Computed values

Ge, Ag on a lattice site (Ag(Ge)), at the measured lattice, charge -2, spin 1/2, about Cs symmetry, nucleus: Ge with 4 Ge at 2.45 to 2.46 Å, 6.09 Å from the atom with the most spin, mean of 2 alike / DD-PBE0 on HSE06 geometries (remark: probably depends on the cell's size; sensitive to the k-mesh; the isotropic part lacks core polarization) / a_iso(⁷³Ge): -11.3 MHz / ⁷³Ge dipolar hyperfine constant T (A∥ = a_iso + 2T): -1.79 MHz
zinc-blende Si0.5Ge0.5, Mn at an interstitial site (Mn(i)), an ordered alloy, charge 0, spin 3/2, about C3v symmetry, nucleus: Ge with 4 Si at 2.40 to 2.48 Å and 1 Mn at 2.77 Å, 2.77 Å from the atom with the most spin, mean of 3 alike / DD-PBE0 on HSE06 geometries (remark: the ground state is unsure; the isotropic part lacks core polarization) / a_iso(⁷³Ge): -2.63 MHz / ⁷³Ge dipolar hyperfine constant T (A∥ = a_iso + 2T): -0.71 MHz
tetragonal GeO2, W at the Ge position (W(Ge)), charge +1, spin 1/2, about D2h symmetry, nucleus: Ge with 6 O at 1.87 to 1.94 Å, 3.47 Å from the atom with the most spin, mean of 4 alike / r2SCAN on HSE06 geometries (remark: the isotropic part lacks core polarization) / a_iso(⁷³Ge): -13.5 MHz / ⁷³Ge dipolar hyperfine constant T (A∥ = a_iso + 2T): -0.42 MHz